First-principles data

wurtzite InN in P6_3mc, Ni interstitial; DD-RSH-CAM (remark: this charge state isn't settled); shortest Ni–N separation, defect charge +2: 2.05 Å